With r²SCAN+U, we obtain for orthorhombic Ca3Mn2O7 [Cmc2_1] a percent a-axis strain at 1% volumetric strain of 0.26, a Δb/b (%) per 1% ΔV/V of 0.35 and a Δc/c (%) per 1% ΔV/V of 0.39.